{"formula": "tsumoite (bismuth monotelluride)", "case": "In_{Bi} defect (site 1 of 3), 1 out of 18", "xc": "revPBE+D3(BJ)", "remark": "doubtful: it includes the strain energy of another functional's geometry", "substitutional energy [eV]": 0.01}
{"formula": "(10-10)-oriented NiAs-type vanadium monophosphide surface", "sg": "P63/mmc, hexagonal", "case": "thickness t = 5.3 Å", "xc": "GGA-PBEsol", "work function [eV]": 4.92}
{"formula": "Mg5ZnO6", "sg": "C2/m", "case": "(100) surface, 19.0 Å film", "xc": "GGA-PBEsol", "surface energy per unit area [J/m^2]": 0.98}
{"formula": "TaMoS4", "case": "Fe_{Mo} defect in a sheet, x_Fe = 25%", "xc": "GGA-PBE", "remark": "doubtful", "work function [eV]": 5.77}
{"formula": "ordered Bi4Te0.5Se2.5", "sg": "P2/m, monoclinic", "xc": "PBE+D3(BJ)", "ΔH_mix relative to Bi4Te3 (R-3m) and Bi4Se3 (R-3m) [meV per atom]": 11.42}
{"formula": "(11-20)-oriented ordered PbTe0.5S0.5 surface", "sg": "R-3m, rhombohedral", "case": "thickness t = 10.9 Å", "xc": "r²SCAN", "E_vac − E_CBM [eV]": 4.13}
{"formula": "SrCa2AsBr3", "sg": "P4/mmm, tetragonal", "xc": "r²SCAN", "D_calc [g/cm3]": 3.616, "mean nearest-neighbor separation [angstrom]": 3.008, "lattice parameter along the a axis [angstrom]": 6.016, "unit-cell parameter c [angstrom]": 6.121, "average distance between Ca and its 6 nearest neighbours [angstrom]": 3.026, "average distance between Sr and its 6 nearest neighbours [angstrom]": 3.026}
{"formula": "(10-10)-oriented 4H-metallic silver surface", "sg": "P63/mmc, hexagonal", "case": "thickness t = 7.6 Å", "xc": "CHGNet 0.3.0 (machine-learned potential)", "surface energy per unit area [J/m^2]": 0.52, "experimental value": "Ag (Fm-3m): mean surface energy 1.14 J/m²"}